Computed values

Task: estimate the r2SCAN meta-GGA result for Ga2Al2PSb3 (Pmm2, orthorhombic).
Answer: formation enthalpy -0.30 eV/atom

Task: estimate the DFT-LDA result for WSnS4 (Pmmn, orthorhombic) (remark: doubtful: it relaxed to a cell whose proportions differ from the given one's by over 8%).
Answer: formation enthalpy -0.51 eV/atom

Q: What does r2SCAN meta-GGA give for CrW5Os2S8 (P1, triclinic)?
A: The formation enthalpy is -0.26 eV/atom.

Task: estimate the optB88-vdW result for palmierite-type strontium orthovanadate (remark: doubtful: it includes the strain energy of another functional's geometry).
Answer: formation enthalpy -3.31 eV/atom

Task: estimate the PET-OMAD-S (machine-learned potential) result for CaZn3Ge2 (C2/m, monoclinic).
Answer: formation enthalpy -0.26 eV/atom

Task: estimate the DFT (PBEsol) result for ZrSe (Cmcm, orthorhombic).
Answer: formation enthalpy -1.42 eV/atom

Task: estimate the TM result for KRhTe2 (P-3m1, trigonal) (remark: doubtful: it includes the strain energy of another functional's geometry).
Answer: formation enthalpy -0.66 eV/atom

Task: estimate the PET-OMat-S (machine-learned potential) result for SrGa2Si2 (P-3m1, trigonal).
Answer: formation enthalpy -0.22 eV/atom

Q: What does r²SCAN+rVV10 give for a free-standing 2D crystal of Ni2BiS (Pmma, orthorhombic) (1L nanosheet)?
A: The formation enthalpy is -0.20 eV/atom.

Q: What does vdW-DF2 give for Ru2CoCuAl2 (P4/mmm, tetragonal) (remark: doubtful: it includes the strain energy of another functional's geometry)?
A: The formation enthalpy is -0.20 eV/atom.

Task: estimate the rVV10 result for a free-standing 2D crystal of ZrTaSn2Se8 (P2/m, monoclinic) (1L nanosheet).
Answer: formation enthalpy -0.53 eV/atom

Q: What does PET-OMat-S (machine-learned potential) give for Al3B2N4P (Imm2)?
A: The formation enthalpy is -0.84 eV/atom.